B3 aluminum phosphide, Al-site Mg (MgAl), defects of charge -1 at 1 × 10²⁰ cm⁻³, no scattering by free electrons or holes / HSE06 (partly with r2SCAN force constants) + T-matrix and Boltzmann transport (remark: the same calculation in r2SCAN missed its lab check on dopants that give free carriers) / average inverse relaxation time for phonon-defect scattering at 1 THz (mass term only) 0.00033 ns⁻¹ / average inverse relaxation time for phonon-defect scattering at 1.5 THz (mass term only) 0.0019 ns⁻¹ / average inverse relaxation time for phonon-defect scattering at 2 THz (mass term only) 0.0068 ns⁻¹ / average inverse relaxation time for phonon-defect scattering at 3 THz (mass term only) 0.059 ns⁻¹ / average inverse relaxation time for phonon-defect scattering at 4 THz (mass term only) 0.34 ns⁻¹ / average inverse relaxation time for phonon-defect scattering at 6 THz (mass term only) 0.73 ns⁻¹
monoclinic HZO (HfZrO4) in Pc, C-C pair (CO–CO), polar orthorhombic phase, Hf and Zr in alternate (001) planes, charge -2, at a 4-fold site of O and a 3-fold site of O, C1 symmetry, atom: the other of the defect's two C, with 1 C, 3 Zr, 1 Hf and 1 O as neighbours / DFT (r2SCAN) / ω_E (stiffest axis, all other atoms clamped) 814 cm^-1 / middle principal Einstein frequency of the atom with the rest of the lattice held fixed 680 cm^-1 / Einstein wavenumber along the softest principal axis (all other atoms fixed) 443 cm^-1